We ran optPBE-vdW on CsBaBr3 (space group Pnma) and found that its harmonic mean of the directional hole effective masses is 1.681 m_e.
When Ba2AgO2F (space group R-3m) is calculated with DFT (PBEsol) (remark: doubtful), the harmonic mean of the directional hole effective masses is 2.816 m_e.
When B6SbP5 (space group P31m) is calculated with r²SCAN+D3(BJ), the harmonic mean of the directional hole effective masses is 0.355 m_e, the maximum zone-centre vibrational frequency of the computational cell is 840.4 1/cm and the energy of mixing ΔE_mix (reference states: BP and BSb, both in space group P63mc) is 49.78 meV atom⁻¹.
When La4S2TeSeH4 (space group C2/m) is calculated with r²SCAN+D3(BJ), the harmonic mean of the directional hole effective masses is 0.758 m_e.
We ran mBEEF on NaLiPdF6 (space group P312) (remark: doubtful) and found that its harmonic mean of the directional hole effective masses is 5.734 m_e.
We ran mTASK on Sr2Ca4TeSe4S (space group C2) and found that its harmonic mean of the directional hole effective masses is 0.579 m_e.
When BAl2P2As (space group P3m1) is calculated with DFT (LDA), the harmonic mean of the directional hole effective masses is 0.311 m_e.
We ran r²SCAN+D3(BJ) on BiSb3Se4Te2 (space group Cm) and found that its harmonic mean of the directional hole effective masses is 0.602 m_e, its maximum zone-centre vibrational frequency of the computational cell is 188.6 1/cm and its energy of mixing ΔE_mix (reference states: Sb2Se2Te and Bi2Se2Te, both in space group R3m) is 8.149 meV atom⁻¹.
When Na2Be2PAs (space group P-6m2) is calculated with DFT (PBEsol), the harmonic mean of the directional hole effective masses is 0.352 m_e, the GH is 37.59 GPa, the Young's modulus E in the Hill approximation is 90.10 GPa, the elastic stiffness coefficient c11 is 167.8 GPa and the elastic stiffness coefficient c12 is 38.60 GPa.
When Au3PSSe3 (space group Cm) is calculated with TASK (remark: doubtful: the gap is so narrow that the bands may be inverted), the harmonic mean of the directional hole effective masses is 0.426 m_e.
When BiMoN3 (space group Pmc21) is calculated with r²SCAN-L, the harmonic mean of the directional hole effective masses is 0.524 m_e.
We ran DFT (r2SCAN) on Be3HgZn2Te6 (space group P3m1) and found that its harmonic mean of the directional hole effective masses is 0.398 m_e.
When Mg5SSe4 (space group R3m) is calculated with TASK, the harmonic mean of the directional hole effective masses is 0.871 m_e.
We ran r²SCAN+SOC on Fr2CdH4 (space group I4/mmm) (remark: doubtful) and found that its harmonic mean of the directional hole effective masses is 1.358 m_e.
We ran DFT (PBEsol) on PbCdSn2S4 (space group C2/m) (remark: doubtful: the gap is so narrow that the bands may be inverted) and found that its harmonic mean of the directional hole effective masses is 0.208 m_e.
When Be2Mg2SeTe3 (space group P-4m2) is calculated with vdW-DF3-opt1 (remark: doubtful), the harmonic mean of the directional hole effective masses is 0.410 m_e.
When CdZn3O4 (space group Amm2) is calculated with DFT (r2SCAN), the harmonic mean of the directional hole effective masses is 0.412 m_e.
When Cu2CdSiS2TeSe (space group P1) is calculated with WC (remark: doubtful), the harmonic mean of the directional hole effective masses is 0.742 m_e.
We ran DFT (PBEsol) on BeCuP (space group R-3m) and found that its harmonic mean of the directional hole effective masses is 0.222 m_e, its GH is 57.90 GPa, its Young's modulus E in the Hill approximation is 150.9 GPa, its elastic stiffness coefficient c11 is 214.1 GPa and its elastic stiffness coefficient c12 is 97.36 GPa.
We ran optB88-vdW on BaSrH3Cl (space group C2/m) and found that its harmonic mean of the directional hole effective masses is 0.379 m_e.
When Cs2KRbAg2Sb2 (space group Pm) is calculated with DFT (PBEsol) (remark: doubtful), the harmonic mean of the directional hole effective masses is 5.805 m_e.
When Sr2Ca4TeSe2S3 (space group C2) is calculated with rev-vdW-DF2, the harmonic mean of the directional hole effective masses is 0.443 m_e.
We ran MGGAC on BeZn2CdTe4 (space group P-42m) and found that its harmonic mean of the directional hole effective masses is 0.349 m_e.
We ran r²SCAN+D3(BJ)-ATM on Ca2ThTeS3 (space group Amm2) and found that its harmonic mean of the directional hole effective masses is 0.775 m_e, its maximum zone-centre vibrational frequency of the computational cell is 272.5 1/cm and its energy of mixing ΔE_mix (reference states: Ca2ThTe4 and Ca2ThS4, both in space group Cmmm) is 6.433 meV atom⁻¹.
When InGa5P4As2 (space group P1) is calculated with DFT (r2SCAN), the harmonic mean of the directional hole effective masses is 0.187 m_e.
When Rb2SeBr4 (space group I4/mmm) is calculated with rSCAN, the harmonic mean of the directional hole effective masses is 5.325 m_e.
We ran OFR2 on AgCd2InSe4 (space group I-42m) and found that its harmonic mean of the directional hole effective masses is 0.145 m_e.
We ran DFT (r2SCAN) on Rb4LiH5 (space group R-3m) and found that its harmonic mean of the directional hole effective masses is 1.433 m_e.
When In3GaP3Sb (space group Pmm2) is calculated with hybrid DFT (HSE06) (remark: doubtful), the harmonic mean of the directional hole effective masses is 0.333 m_e.
We ran DFT (r2SCAN) on InCuHfSe3 (space group Cmcm) (remark: doubtful) and found that its harmonic mean of the directional hole effective masses is 0.306 m_e.
When InAl5As6 (space group C222) is calculated with DFT (r2SCAN), the harmonic mean of the directional hole effective masses is 0.249 m_e, the GH is 41.94 GPa, the Young's modulus E in the Hill approximation is 105.6 GPa, the νH is 0.259 and the empirically estimated Vickers hardness is 6.333 GPa.
When MgCa2S3 (space group Immm) is calculated with DFT (r2SCAN), the harmonic mean of the directional hole effective masses is 0.542 m_e.